{"compound": "orthorhombic PdCuAuGa", "space_group": "Pmmm, orthorhombic", "method": "r²SCAN", "EFG tensor eigenvalue V_zz for Pd [×10²¹ V/m²]": -7.22, "asymmetry parameter of the electric field gradient at Pd": 0.37, "size of the Pd NMR quadrupolar coupling C_Q [MHz]": 115, "highest-frequency Pd NQR line [MHz]": 33.7, "EFG tensor eigenvalue V_zz for Cu [×10²¹ V/m²]": -3.24, "asymmetry parameter of the electric field gradient at Cu": 0.14}
{"compound": "YPu2F8", "space_group": "C2/m", "method": "r2SCAN+U", "EFG tensor eigenvalue V_zz for Y [×10²¹ V/m²]": -11.4, "asymmetry parameter of the electric field gradient at Y": 0.73}
{"compound": "NaCrV2O7", "space_group": "C2", "method": "r2SCAN+U", "EFG tensor eigenvalue V_zz for Na [×10²¹ V/m²]": 1.65, "asymmetry parameter of the electric field gradient at Na": 0.55, "size of the Na NMR quadrupolar coupling C_Q [MHz]": 4.15, "highest-frequency Na NQR line [MHz]": 2.17, "EFG tensor eigenvalue V_zz for Cr [×10²¹ V/m²]": -0.81, "asymmetry parameter of the electric field gradient at Cr": 0.25}
{"compound": "CaMn2ZrO6", "space_group": "R3", "method": "r2SCAN+U", "EFG tensor eigenvalue V_zz for Ca [×10²¹ V/m²]": 2.54, "asymmetry parameter of the electric field gradient at Ca": 0.00, "size of the Ca NMR quadrupolar coupling C_Q [MHz]": 2.50, "highest-frequency Ca NQR line [MHz]": 0.536, "EFG tensor eigenvalue V_zz for Zr [×10²¹ V/m²]": 9.96, "asymmetry parameter of the electric field gradient at Zr": 0.00}